Simulation summary

Calculations on Y₂CuO₄ (Cmce) with SevenNet-l3i5 (machine-learned potential) yield a cell volume per atom of 12.9 Å³ per atom. Calculations on Ca₂MgCo₂ (C2/m) with PBEsol+DMFT yield a calculated bandgap of 0.00 eV. Calculations on a Cr-on-Sc substitution in perovskite yttrium scandate (site fraction 1/8) with DFT-PBEsol yield a net spin magnetic moment per cell of 3 μ_B and a maximum atom-resolved spin moment of 2.465 μ_B. With SevenNet-l3i5 (machine-learned potential), we obtain for SrNi₂Zn₃ (Cmcm) a bulk modulus B0 of 76 GPa. Calculations on Mg₅Pd₆Sn (P2/m) with HSE03 yield a calculated bandgap of 0.00 eV. With vdW-DF-cx, we obtain for a neutral native W interstitial in HfWRuC (P6̄m2) (32-atom cell, μi = μi(pure element)) (remark: doubtful: it includes the strain energy of another functional's geometry) a defect formation enthalpy ΔHf of 2.07 eV. With DFT-PBEsol, we obtain for a neutral missing C atom (3-fold site) in K₃CuC₄N₄ (R3c) (48-atom cell, μi = μi(pure element)) a defect formation enthalpy ΔHf of 3.41 eV. Calculations on the (100) surface plane of Ag₂SnTe₃ (Cmc2₁) (20.2 Å thick) with DFT-r2SCAN yield a CBM depth below vacuum of 4.41 eV. With mBEEF, we obtain for the (110) surface plane of Cu₂ZrS₃ (C2/m) (10.9 Å thick) an ionization potential of 5.70 eV. With MVS, we obtain for a (001) thin film of Sc₂GaSn₃ (approximately 8 Å thick, indexed in the unit cell of the ordered structure) a vacuum work function of 4.25 eV. Calculations on a neutral missing Hf atom in HfZrAg (P4/nmm) (24 atoms per supercell) with DFT-PBEsol yield an electronic density of states near the Fermi level (within about 0.4 eV) of 0.899 states/eV per atom. With DFT-r2SCAN, we obtain for the (111) surface of V (Im-3m) (7.7 Å film) a mean nearest-neighbor separation of 2.382 Å, a separation of the film's two opposite outermost atomic planes of 6.285 Å and a minimum interatomic distance of 2.292 Å.